First-principles data

r2SCAN on HSE06 geometries predicts that the S–vacancy complex (S_O–Va_Hf) in monoclinic HfO2 (charge -1, spin 1/2, on the O site with 3 Hf at a mean 2.08 Å, about C1 symmetry, nucleus: O with 3 Hf at 2.03 to 2.18 Å, 5.01 Å from the atom with the most spin) (remark: this charge is never the stable one; the sign means little, as η is near 1) has a nuclear quadrupole coupling constant of ¹⁷O of 0.61 MHz.